DFT results

MACE-MPA-0 (machine-learned potential) run on CoNiPt [P3m1], Co_Ni (q = 0) defect, 27-atom cell, from the pure elements finished: energy of formation = 0.00 eV
SevenNet-l3i5 (machine-learned potential) run on ordered Ta₀.₅Nb₀.₅N [P6̄m2] finished: incompressibility = 335 GPa
DFT (LDA) run on MoSiO4 [Cmmm] finished: computed band gap = 0.00 eV
LDA (VWN) run on L12 FePd₃ [Pm3̄m], (111) facet, 6.7 Å film finished: density of states within about 0.2 eV of the Fermi energy = 1.027 states/eV per atom, spin polarization near EF = -48.25 %, max. atomic spin moment ms = 3.308 μB
PET-OMAD-S (machine-learned potential) run on ordered HgS₀.₅Se₀.₅ [P3m1] finished: GH = 13.74 GPa, Hill-averaged Young's modulus = 37.98 GPa, second-order elastic constant C11 = 71.96 GPa, second-order elastic constant C12 = 47.31 GPa, second-order elastic constant C13 = 39.34 GPa, second-order elastic constant C33 = 85.45 GPa
DFT (PBEsol) run on N₃TiZr₂ [P3̄m1] finished: volume = 11.0 Å3/atom
PBE+D3(BJ) run on Br₆GeZn [R3], 2D sheet, 3 layers finished: computed minimum direct band gap = 1.378 eV
DFT (r2SCAN) run on Ac [Fm-3m] finished: incompressibility = 22 GPa
optB86b-vdW run on IrWO5 [Amm2] finished: density of states within about 0.4 eV of the Fermi energy = 0.296 states/eV per atom
DFT (PBEsol) run on half-Heusler zirconium nickel tin [F4̄3m], (110) facet, 10.7 Å film finished: surface energy = 2.09 J m⁻²
DFT (PBE) run on monoclinic magnesium tungsten oxide, (001) facet, 10.0 Å film finished: EA = 4.16 eV
DFT (LDA) run on Al₅Mo [P6₃22], (101̄0) facet, 12.7 Å film finished: density of states within about 0.2 eV of the Fermi energy = 0.338 states/eV per atom